First-principles data

compound & case & functional & remark & C_Q(¹⁷O) [MHz] \\
\hline
amorphous indium gallium oxide with an atomic In:Ga ratio of 1:2 & O atom (bonded to 1 In and 2 Ga; 2.23 Å from the defect) at an O vacancy with one H 2.7 Å away (charge -1; as H on metal; the missing O was bonded to 1 In and 2 Ga; the metals nearest to the vacant site are Ga at 0.8 Å, In at 2.3 Å, Ga at 2.8 Å, Ga at 3.2 Å and Ga at 3.5 Å) & LAK on r2SCAN geometries & such values missed their lab check; a learned potential made the glass; metals trap two of the electrons, and in HSE06 such forms are almost never as stable as charge +1 & 5.24 \\
amorphous indium zinc oxide with an atomic In:Zn ratio of 1:5 & O atom (bonded to 1 In and 2 Zn; 3.62 Å from the defect) at an O vacancy holding one H (charge -1; as H on metal; the missing O was bonded to 4 Zn; nearest metals Zn at 1.7 Å, Zn at 1.8 Å, Zn at 1.9 Å, Zn at 2.1 Å and Zn at 3.2 Å) & LAK on r2SCAN geometries & such values missed their lab check; a learned potential made the glass; it may ionize in a larger cell; metals trap two of the electrons, and in HSE06 such forms are almost never as stable as charge +1 & -3.71 \\